| compound | symmetry | system | theory | result |
|---|---|---|---|---|
| BaFeTeO$_6$ | C2 | double counting: following, kelvin: 600 | PBEsol+DMFT at 600 K, paramagnetic | DMFT band gap in the paramagnetic phase 0.8 eV; maximum single-axis long-lived local moment of the paramagnetic phase from DMFT 3.9 μB; maximum DMFT instantaneous local moment √⟨m_z²⟩ 3.99 μB |
| Fe3GaH | Pm-3m | - | r²SCAN | crystallographic density D$_x$ 7.80 g/cm³; E$_{coh}$ per atom 3.92 eV atom⁻¹; N(E$_F$) 0.37 per eV per atom |